DFT results

Formula & Space group & Case & Method & Remark & Result \\
\hline
cubic diamond (carbon) & - & Ru_i defect & r2SCAN with HSE06 band edges & a lower state may be missing; not converged with the cell's size; less sure for a partly filled d or f shell; an unsure finite-size correction; the host's gap may be too narrow & transition level above valence band (+2/+1) 1.25 eV; transition level below conduction band (+2/+1) 4.05 eV \\
Cr3Si-type Nb3Sb & - & crystal structure from r2SCAN & r2SCAN+SOC & - & product ρλ of resistivity and mean free path (constant mean free path) 33.6 ×10⁻¹⁶ Ω m² \\
bare Ru(0001) & - & surface Ru atom (bonded to H and 9 Ru; level with the adsorbate-free surface's top heavy atom; one of 2 alike) beside reacted SiH2(NHtBu)2 (split into C8H21N2Si (on Ru) and H (on Ru)), coverage 0.63 per nm² & r2SCAN ΔSCF on r2SCAN+rVV10 geometries & its lab check passed, but had no case like this; other products may be lower & core-level Ru 3d5/2 binding energy (from the Fermi level, calibrated to one measured line) 279.67 eV; core-level Ru 3d5/2 binding-energy shift (relative to the substrate's own line) -0.33 eV; initial-state part of the Ru 3d5/2 shift (relative to the substrate's own line) -0.25 eV; final-state (screening) part of the Ru 3d5/2 shift (relative to the substrate's own line) -0.08 eV \\
loss of one H atom from adsorbed CH3NHCH2CH to the Ni/Si-terminated NiSi(111) surface, leaving CH3NCH2CH* and H* & - & - & r2SCAN+rVV10//rev-vdW-DF2 & the same calculation in rev-vdW-DF2 missed its lab check; the surface itself rearranges; the barrier may be far too high, as the path may not begin at the reactant's lowest pose & activation barrier from the adsorbed reactant 1.06 eV \\
a-InGaZnO4 cooled at a rate of 270 × 10¹² K/s & - & O atom (bonded to 1 In and 2 Ga; to 1 In, 2 Ga and 1 Zn without the defect; 2.73 Å from the defect) at an O vacancy holding one H (charge -1; as H on metal; the missing O was bonded to 2 In and 2 Zn; nearest metals Zn at 1.8 Å, In at 2.1 Å, Zn at 2.1 Å, In at 2.4 Å and Ga at 3.3 Å) & HSE06 on r2SCAN geometries & such values missed their lab check; a learned potential made the glass; it may ionize in a larger cell; metals trap two of the electrons, and in HSE06 such forms are almost never as stable as charge +1 & quadrupole coupling C_Q of ¹⁷O 3.92 MHz \\
polar orthorhombic (Pca21) ZrO2 with Ge on 6.25% of the cation sites & - & stress-free, one quasi-random Zr30Ge2O64 cell & HSE06 hybrid DFT & not checked against measurements & lattice constant a 5.306 Å; lattice constant b 5.037 Å; lattice constant c 5.068 Å \\
RhAl & Pm-3m & jump of one host Al atom into a neighboring Al vacancy, 2.98 Å jump with fractional vector 1, 0, 0 & LAK + a wind-force scattering model & the same calculation in r2SCAN missed its lab check; the calculated sign isn't robust; its sign is often wrong in transition metals & electron-wind coefficient K, the wind's effective charge times the resistivity (negative if pushed along the electron flow) (current along the jump) -8 μΩ cm \\
pristine aluminum (111) substrate & - & surface Al atom (bonded to 9 Al, and to Zn of the adsorbate; 0.1 Å above the adsorbate-free surface's top heavy atom; one of 2 alike) beside intact adsorbed ZnEt2, adsorption density 0.91 nm⁻² & RPBE ΔSCF on r2SCAN+rVV10 geometries & its lab check passed, but had no case like this; at best metastable, as a reacted form is lower & core-level Al 2p3/2 binding energy (from the Fermi level, calibrated to one measured line) 72.74 eV; core-level Al 2p3/2 binding-energy shift (relative to the substrate's own line) 0.10 eV \\
the reaction BHOC(CH3)(CHC(CH3)(O))* → BOC(CH3)(CHC(CH3)(O))* + H* on Ni(111) & - & - & harmonic transition-state theory on RPBE//rev-vdW-DF2 & - & log10 of the forward rate constant in s⁻¹ (200 °C) 11.6; log10 of the forward rate constant in s⁻¹ (300 °C) 12.1; log10 of the forward rate constant in s⁻¹ (400 °C) 12.4; log10 of the backward rate constant in s⁻¹ (300 °C, per site at unit coverages) 10.7 \\
gaseous AgMe & - & name: methylsilver & ωB97M-V//ωB97X-D3(BJ) & - & C 2p share of the orbital emptied by vertical ionization 58 %; Ag 5s share of the orbital emptied by vertical ionization 26 %; Ag 4d share of the orbital emptied by vertical ionization 9 %; root-mean-square radius of the orbital emptied by vertical ionization 1.6 Å \\
clean Ge(100) (p(2×2), buckled dimers) & - & recoil ejection of Ge from the surface, kick along the outward normal to the Ge atom, which has 4 Ge-Ge bonds to the surface and lies 1.62 Å below the highest atom, 1.28 nm² cell at 0 K, one trajectory after a recoil of 9.06 eV & r2SCAN molecular dynamics & - & kinetic energy of the Ge along the normal (at 10.46 fs) 8.19 eV; kinetic energy of the Ge along the normal (at 22.62 fs) 6.32 eV; kinetic energy of the Ge along the normal (at 36.17 fs) 5.00 eV; kinetic energy of the Ge along the normal (at 50.72 fs) 4.23 eV; kinetic energy of the Ge along the normal (at 66.25 fs) 3.60 eV; kinetic energy of the Ge along the normal (at 83.35 fs) 2.83 eV \\
loss of one F atom from adsorbed PF3 to the Al/Ni-terminated NiAl(110) surface, leaving PF2* and F* & - & - & r2SCAN+rVV10//rev-vdW-DF2 & the same calculation in rev-vdW-DF2 missed its lab check & activation barrier from the adsorbed reactant 0.84 eV; energy of the transition state relative to the gas-phase reactant -0.55 eV \\
reaction cyclo[C(CH2CH3)CH2CH2CHCH]* → EtCpH* + H* on Rh(211) & - & EtCpH: 1-ethylcyclopentadiene & harmonic transition-state theory on r2SCAN+rVV10//rev-vdW-DF2 & the same calculation in rev-vdW-DF2 missed its lab check on barriers; the slab's lower magnetic state isn't used & log10 of the forward rate constant in s⁻¹ (200 °C) 11.9; log10 of the forward rate constant in s⁻¹ (300 °C) 12.1; log10 of the forward rate constant in s⁻¹ (400 °C) 12.2; log10 of the backward rate constant in s⁻¹ (300 °C, per site at unit coverages) 6.6 \\
wurtzite gallium(III) nitride & - & Na_i defect, at the lowest point of the migration energy curve & HSE06 hybrid DFT & not checked against measurements & relaxation volume (charge +1, Fermi level at the valence band top) 10.4 Å³; relaxation volume (charge +1, Fermi level at the conduction band bottom) 16.5 Å³ \\
substitutional Ni at a site 1.8 Å below the Cu(100) surface & - & - & r2SCAN+rVV10 on rescaled rev-vdW-DF2 geometries & the same calculation in rev-vdW-DF2 missed its lab check on pure metals & substitution energy (Ni taken from ferromagnetic solid Ni, Cu returned to solid Cu) 0.03 eV; segregation energy (from the like site 5.4 Å deep, negative if this site is favored) -0.01 eV \\
surface step BHOC(CH3)(CHC(CH3)(O))* → BOC(CH3)(CHC(CH3)(O))* + H* on the Co(0001) surface & - & - & rev-vdW-DF2 & this method missed its lab check & activation barrier from the adsorbed reactant 0.33 eV \\
gaseous BOCl2⁺ & - & singlet, rearranged, cation of: dichlorooxoboron & ωB97X-D3(BJ) & - & Hirshfeld charge on the B atom 0.52 e; Hirshfeld charge on the O atom -0.11 e; least positive Hirshfeld charge on one Cl atom 0.27 e; most positive Hirshfeld charge on one Cl atom 0.33 e \\
t-ZrO2 (112) slab in vacuum (P42/nmc, 8 cation layers) & - & reference cell for hkl: 3.6 × 3.6 × 5.2 Å, O → NH substitutions per face: 1 per 37 Å² & r2SCAN+rVV10 & not checked against measurements; it may have no barrier to the lower form; only metastable & mean bond length of NH bound to 2 cations (at the surface) 2.17 Å; mean Bader charge of NH bound to 2 cations (at the surface) -1.17 e; mean bond length of O bound to 3 cations (at the surface) 2.17 Å; mean Bader charge of O bound to 3 cations (at the surface) -1.31 e \\
otherwise H-covered 4H-SiC(0001) & - & reaction NH3(g) → NH2* + H* (dissociative adsorption) at two neighbouring top atoms (bare Si and bare Si), 0.98 nm² cell & r2SCAN+rVV10 & - & Bader charge of the reacting N atom at the transition state -1.40 e; Bader charge of the reacting H atom at the transition state 0.27 e \\
free pair of neutral silicon and scandium atoms & - & Si → Sc (at rest), vs. E_lab, classical scattering on the repulsive part of V(r), lowest state found & scalar-relativistic r2SCAN & not checked against measurements & nuclear stopping cross section (at 162 eV) 250 eV Å²; nuclear stopping cross section (at 487 eV) 425 eV Å²; nuclear stopping cross section (at 1625 eV) 615 eV Å²; nuclear stopping cross section (at 4874 eV) 811 eV Å² \\
β-silicon nitride & - & B_Si–H_i center, overall spin moment 1 μB when the defect charge is -1, 0 μB when it is -2, metastable arrangement when it is -1 & r2SCAN meta-GGA & it has rearranged away from the named sites; one charge is never the lowest (negative U); the pair isn't bound at some charges; the carrier changes its orbital on the way; from an extrapolated curve; such barriers missed their lab check, and real ones can be far lower & classical capture barrier from the configuration-coordinate curves (hole capture at charge -2) 0.22 eV \\
Si-O bond-breaking step in the wet etch of Si(CH3)(OH)2-OSiH3 (low-k organosilicate glass cluster model) by aqueous F⁻ with NH4⁺ & - & associative route in 1 M pre-associated etchant with 3 extra explicit solvent waters & ωB97M-V/C-PCM//B3LYP-D4 & this method missed its lab check & Gibbs energy of the reactant complex relative to the separated reactants (25 °C) 10.2 kJ/mol; Gibbs energy of the first transition state relative to the separated reactants (Si-F forms, 25 °C) 50.5 kJ/mol; Gibbs energy of the intermediate relative to the separated reactants (adduct, 25 °C) 35.6 kJ/mol; Gibbs energy of the second transition state relative to the separated reactants (Si-O breaks, 25 °C) 65.1 kJ/mol; Gibbs energy of the product complex relative to the separated reactants (25 °C) 25.5 kJ/mol \\
reaction W(CO)4(NH3)(g) + e⁻ → W(CO)4⁻(g) + NH3⁺(g) + e⁻ & - & - & r2SCAN-D4//ωB97X-D3(BJ) & not checked against measurements & thermochemical threshold energy at 0 K 9.33 eV \\
gas-phase reaction Hf(MeCp)2(CH3)2 + SiH3OH → Hf(OSiH3)(MeCp)(CH3)2 + MeCpH & - & second reactant: a molecular model of a lone silanol, in its smallest model; surface modeled: silica; MeCpH: 1-methylcyclopentadiene & PBE0-D3(BJ)//ωB97X-D3(BJ) & not checked against measurements & reaction enthalpy at 298 K -7.5 kJ/mol \\